First-principles data

PBEsol predicts that rhombohedral Cd2SeTe (#160) (uniaxial ε_[0001] = +2%, ε_⊥ = 0) has a strain energy of 2.787 meV per atom and a tension-positive uniaxial stress of 1.448 GPa.
MACE-MPA-0 (machine-learned potential) predicts that tetragonal Nb2Ru (#140) has a wavenumber of the lowest-lying optical phonon at the Brillouin zone centre (negative if imaginary) of 56.10 cm⁻¹.
PBEsol predicts that monoclinic Ge4Si3C (#6) has a DOS within ~0.4 eV of E_F of 0.170 states/eV per atom.
LDA predicts that CaPb2BrCl5 (Cm) (remark: doubtful: it includes the strain energy of another functional's geometry) has an E_mix (ref. CaPb2Br6 and CaPb2Cl6, both C2/m) of 2.166 meV per atom.